Task: estimate the ωB97M-V//ωB97X-D3(BJ) result for the product complex (PC) for the ligand exchange RuH(O)F3(g) + SiH4(g) → RuH2(O)F2(g) + SiH3F(g) (multiplicity: singlet) (remark: not checked against measurements; a species has a lower, rearranged form).
Answer: relative enthalpy ΔH at 298 K (isolated reactants taken as zero) -186.7 kJ mol⁻¹

Task: estimate the r2SCAN-D4//ωB97X-D3(BJ) result for the reactant complex of the gas-phase ligand exchange Al(CH3)2Cl + Si(CH3)3(N(CH3)2) → Al(N(CH3)2)(CH3)Cl + Si(CH3)4 (singlet) (remark: not checked against measurements).
Answer: relative enthalpy ΔH at 298 K (isolated reactants taken as zero) -117.3 kJ mol⁻¹

Q: What does ωB97M-V//ωB97X-D3(BJ) give for the pre-reaction complex of the gas-phase insertion TaI5 + SiHCl → Ta(SiHClI)I4 (multiplicity: singlet) (remark: not checked against measurements)?
A: The relative enthalpy ΔH at 298 K (isolated reactants taken as zero) is -114.9 kJ mol⁻¹.

Q: What does PBE0-D3(BJ)//ωB97X-D3(BJ) give for an intermediate of the gas-phase silylation Ir(Me-amd)(CO)2 + Si2H6 → Ir(SiH3)(CO)2 + SiH3N(C(CH3)(NCH3))(CH3) (singlet, whose only reacting bonds are the old Ir-N and the new Ir-Si; Me-amd: N,N'-dimethylacetamidinate) (remark: not checked against measurements)?
A: The relative enthalpy ΔH at 298 K (isolated reactants taken as zero) is -98.6 kJ mol⁻¹.

Task: estimate the r2SCAN-D4//ωB97X-D3(BJ) result for the product complex (PC) for the ligand exchange WH3Cl2(g) + SiH4(g) → WH4Cl(g) + SiH3Cl(g) (S = 1/2) (remark: not checked against measurements; strong spin-orbit coupling is left out).
Answer: relative enthalpy ΔH at 298 K (isolated reactants taken as zero) -27.0 kJ mol⁻¹

Task: estimate the PW6B95-D3(BJ)//ωB97X-D3(BJ) result for the reactant complex of the gas-phase oxidative addition Ru(acac)2(CO) + SiH2Cl2 → RuH(SiHCl2)(acac)2(CO) (singlet; acac: acetylacetonate) (remark: not checked against measurements).
Answer: relative enthalpy ΔH at 298 K (isolated reactants taken as zero) -46.3 kJ mol⁻¹

Task: estimate the PBE0-D3(BJ)//ωB97X-D3(BJ) result for the reactant complex of the gas-phase protolysis Pt(CH3)2CpF + HF → Pt(CH3)CpF2 + CH4 (multiplicity: singlet) (remark: not checked against measurements).
Answer: relative enthalpy ΔH at 298 K (isolated reactants taken as zero) -64.6 kJ mol⁻¹

Q: What does ωB97M-V//ωB97X-D3(BJ) give for the reactant complex of the gas-phase abstraction Ru(MeCp)2 + O → Ru(cyclo[C(CH2)CHCHCHCH])(MeCp) + OH (triplet) (remark: not checked against measurements)?
A: The relative enthalpy ΔH at 298 K (isolated reactants taken as zero) is -32.8 kJ mol⁻¹.

Q: What does PBE0-D3(BJ)//ωB97X-D3(BJ) give for the product complex (PC) for the ligand exchange AlH(CH3)2(g) + TiCl4(g) → AlH(CH3)Cl(g) + Ti(CH3)Cl3(g) (multiplicity: singlet) (remark: not checked against measurements)?
A: The relative enthalpy ΔH at 298 K (isolated reactants taken as zero) is -88.2 kJ mol⁻¹.

Task: estimate the ωB97M-V//ωB97X-D3(BJ) result for the reactant complex of the gas-phase reaction Mo(cyclo[CH2CHCHCHCHCHCH])(CO)2 + Si(NH2)(OSiH3)3 → MoH(NHSi(OSiH3)3)(cyclo[CH2CHCHCHCHCHCH])(CO)2 (singlet; second reactant: a molecular model of an amino group on oxide; surface modeled: silicon oxynitride) (remark: not checked against measurements).
Answer: relative enthalpy ΔH at 298 K (isolated reactants taken as zero) -118.8 kJ mol⁻¹

Q: What does r2SCAN-D4//ωB97X-D3(BJ) give for the reactant complex of the gas-phase protolysis TiCl4 + CH3SH → Ti(CH3S)Cl3 + HCl (singlet) (remark: not checked against measurements)?
A: The relative enthalpy ΔH at 298 K (isolated reactants taken as zero) is -31.8 kJ mol⁻¹.

Task: estimate the r2SCAN-D4//ωB97X-D3(BJ) result for the reactant complex of the gas-phase abstraction Al(CH3CH(CH3)O)(CH3)2 + Cl → Al(CH3C(CH3)O)(CH3)2 + HCl (S = 1/2) (remark: not checked against measurements).
Answer: relative enthalpy ΔH at 298 K (isolated reactants taken as zero) -217.5 kJ mol⁻¹

Q: What does r2SCAN-D4//ωB97X-D3(BJ) give for the pre-reaction complex of the gas-phase insertion W(CH3)6 + SiH2 → W(SiH2CH3)(CH3)5 (multiplicity: singlet) (remark: not checked against measurements)?
A: The relative enthalpy ΔH at 298 K (isolated reactants taken as zero) is -49.9 kJ mol⁻¹.

Task: estimate the PW6B95-D3(BJ)//ωB97X-D3(BJ) result for the product complex of the gas-phase protolysis Hf(N(CH3)2)4 + N2H4 → Hf(N(CH3)2)3(NH2NH) + HN(CH3)2 (singlet) (remark: not checked against measurements).
Answer: relative enthalpy ΔH at 298 K (isolated reactants taken as zero) -87.9 kJ mol⁻¹

Task: estimate the PW6B95-D3(BJ)//ωB97X-D3(BJ) result for the pre-reactive complex for the protonolysis reaction Hf(CH3O)3F + CH3OH → Hf(CH3O)4 + HF in the gas phase (multiplicity: singlet) (remark: not checked against measurements).
Answer: relative enthalpy ΔH at 298 K (isolated reactants taken as zero) -52.4 kJ mol⁻¹

Q: What does PBE0-D3(BJ)//ωB97X-D3(BJ) give for the product complex of the gas-phase protolysis Ni(CH2CHCH2)Cp + CH3CH2OH → Ni(CH2CHCH2)(CH3CH2O) + CpH (multiplicity: singlet) (remark: not checked against measurements)?
A: The relative enthalpy ΔH at 298 K (isolated reactants taken as zero) is 61.0 kJ mol⁻¹.

Task: estimate the PBE0-D3(BJ)//ωB97X-D3(BJ) result for the product complex of the gas-phase ligand exchange AlH(CH3)2 + Al(N(CH3)2)3 → AlH(N(CH3)2)(CH3) + Al(N(CH3)2)2(CH3) (multiplicity: singlet) (remark: not checked against measurements).
Answer: relative enthalpy ΔH at 298 K (isolated reactants taken as zero) -246.3 kJ mol⁻¹

Task: estimate the PW6B95-D3(BJ)//ωB97X-D3(BJ) result for the product complex of the gas-phase reaction Ru(EtCp)(dmpd) + SiH(NH2)3 → RuH(EtCp) + Si(NH2)3(CH(C(CH2)(CH3))2) (singlet; second reactant: a molecular model of a hydride on nitride; surface modeled: silicon nitride; dmpd: 2,4-dimethylpentadienyl) (remark: not checked against measurements).
Answer: relative enthalpy ΔH at 298 K (isolated reactants taken as zero) 16.5 kJ mol⁻¹

Q: What does PW6B95-D3(BJ)//ωB97X-D3(BJ) (ωB97X-V for some structures) give for an intermediate in the gas-phase formation of CoH3(PF3)3 from CoH(PF3)3 and H2 via oxidative addition (total spin 0, having both the existing and the new bonds) (remark: not checked against measurements)?
A: The relative enthalpy ΔH at 298 K (isolated reactants taken as zero) is -72.6 kJ mol⁻¹.

Task: estimate the PBE0-D3(BJ)//ωB97X-D3(BJ) result for the precursor complex in the gas-phase ligand metathesis of Ga(C2H5)(CH3)2 with Al(CH3)3 giving Ga(CH3)3 and Al(C2H5)(CH3)2 (multiplicity: singlet) (remark: not checked against measurements).
Answer: relative enthalpy ΔH at 298 K (isolated reactants taken as zero) -67.2 kJ mol⁻¹

Task: estimate the r2SCAN-D4//ωB97X-D3(BJ) result for the product-side complex in the gas-phase protolytic ligand exchange Mo(CH2CHCH2)4 + HI → Mo(CH2CHCH2)3I + CH3CHCH2 (multiplicity: singlet) (remark: not checked against measurements).
Answer: relative enthalpy ΔH at 298 K (isolated reactants taken as zero) -90.9 kJ mol⁻¹

Q: What does PW6B95-D3(BJ)//ωB97X-D3(BJ) give for an intermediate of the gas-phase ligand exchange ReF6 + AlI3 → ReF5I + AlFI2 (doublet, with both the old and the new bonds) (remark: not checked against measurements; strong spin-orbit coupling is left out)?
A: The relative enthalpy ΔH at 298 K (isolated reactants taken as zero) is -31.5 kJ mol⁻¹.

Task: estimate the ωB97M-V//ωB97X-D3(BJ) result for an intermediate of the gas-phase protolysis SiHCl(NH2)2 + NH3 → SiH(NH2)3 + HCl (singlet, whose only reacting bonds are the old H-N and the new Si-N) (remark: not checked against measurements).
Answer: relative enthalpy ΔH at 298 K (isolated reactants taken as zero) 16.0 kJ mol⁻¹

Q: What does ωB97M-V//ωB97X-D3(BJ) give for the reactant complex of the gas-phase abstraction Cu(hfac)(cod) + OH → Cu(cyclo[CH2CH2CHCHCH2CHCHCH])(hfac) + H2O (doublet; cod: 1,5-cyclooctadiene, hfac: hexafluoroacetylacetonate) (remark: not checked against measurements)?
A: The relative enthalpy ΔH at 298 K (isolated reactants taken as zero) is -140.0 kJ mol⁻¹.

Q: What does PW6B95-D3(BJ)//ωB97X-D3(BJ) give for the gas-phase product complex Ta(N(CH3)2)4(HCOO)·HN(CH3)2 from the protonolysis Ta(N(CH3)2)5 + HCOOH (multiplicity: singlet) (remark: not checked against measurements)?
A: The relative enthalpy ΔH at 298 K (isolated reactants taken as zero) is -139.4 kJ mol⁻¹.

Task: estimate the r2SCAN-D4//ωB97X-D3(BJ) result for the product complex (PC) for the ligand exchange Mo(C2H5)Cl3(g) + Zn(C2H5)2(g) → Mo(C2H5)2Cl2(g) + Zn(C2H5)Cl(g) (S = 1) (remark: not checked against measurements).
Answer: relative enthalpy ΔH at 298 K (isolated reactants taken as zero) -110.9 kJ mol⁻¹

Q: What does ωB97M-V//ωB97X-D3(BJ) give for the precursor complex in the gas-phase ligand metathesis of Nb(CH3)3Cl2 with Zn(C2H5)2 giving Nb(C2H5)(CH3)2Cl2 and Zn(C2H5)(CH3) (multiplicity: singlet) (remark: not checked against measurements)?
A: The relative enthalpy ΔH at 298 K (isolated reactants taken as zero) is -22.2 kJ mol⁻¹.

Task: estimate the PBE0-D3(BJ)//ωB97X-D3(BJ) result for the product complex of the gas-phase ligand exchange SiCl3CH3 + Al(CH3)3 → SiCl2(CH3)2 + Al(CH3)2Cl (singlet) (remark: not checked against measurements).
Answer: relative enthalpy ΔH at 298 K (isolated reactants taken as zero) -132.6 kJ mol⁻¹

Task: estimate the r2SCAN-D4//ωB97X-D3(BJ) result for the reactant complex of the gas-phase silylation InF3 + Si2Cl6 → In(SiCl3)F2 + SiCl3F (singlet) (remark: not checked against measurements).
Answer: relative enthalpy ΔH at 298 K (isolated reactants taken as zero) -55.1 kJ mol⁻¹

Task: estimate the r2SCAN-D4//ωB97X-D3(BJ) result for the precursor complex in the gas-phase ligand metathesis of WH3Br2 with AlH3 giving WH4Br and AlH2Br (S = 1/2) (remark: not checked against measurements; strong spin-orbit coupling is left out).
Answer: relative enthalpy ΔH at 298 K (isolated reactants taken as zero) -163.5 kJ mol⁻¹

Task: estimate the r2SCAN-D4//ωB97X-D3(BJ) result for the reactant complex of the gas-phase ligand exchange W(CH3)6 + AlCl3 → W(CH3)5Cl + Al(CH3)Cl2 (singlet) (remark: not checked against measurements).
Answer: relative enthalpy ΔH at 298 K (isolated reactants taken as zero) -57.2 kJ mol⁻¹

Q: What does PBE0-D3(BJ)//ωB97X-D3(BJ) give for the precursor complex in the gas-phase ligand metathesis of HfF4 with In(CH3)3 giving Hf(CH3)F3 and In(CH3)2F (multiplicity: singlet) (remark: not checked against measurements)?
A: The relative enthalpy ΔH at 298 K (isolated reactants taken as zero) is -30.8 kJ mol⁻¹.